First-principles data

Formula	Functional	Remark	Result
crystalline Pd3Ir/Al2O3 interface, with 4.5 O/nm² at the interface	DFT-r2SCAN	a learned potential made the glass; this method failed its lab check	effective work function (EWF) 6.081 eV
crystalline Zn3Ru/HfSiO4 interface, with 4.5 O/nm² at the interface	DFT-r2SCAN	a learned potential made the glass; this method failed its lab check	effective work function (EWF) 5.154 eV
crystalline TaWC2/ZrO2 interface	DFT-r2SCAN	a learned potential made the glass; this method failed its lab check	effective work function (EWF) 4.017 eV
crystalline NbPt/Al2O3 interface, with 7 O/nm² at the interface	DFT-r2SCAN	a learned potential made the glass; this method failed its lab check	effective work function (EWF) 4.991 eV
Mg3Al/Al2O3 interface	DFT-r2SCAN	a learned potential made the glass; this method failed a lab check: effective work function on HfO₂	effective work function (EWF) 3.354 eV
Mo3Ta/SiO2 interface	DFT-r2SCAN	a learned potential made the glass	effective work function (EWF) 3.967 eV; Φ_m of the separated electrode 4.026 eV
crystalline Ti3HfN4 on amorphous HfSiO4 with 2 O/nm² between them	DFT-r2SCAN	a learned potential made the glass; this method failed its lab check	effective work function (EWF) 5.007 eV
crystalline PtRe/HfO2 interface, with 7 O/nm² at the interface	DFT-r2SCAN	a learned potential made the glass; this method failed its lab check	effective work function (EWF) 5.966 eV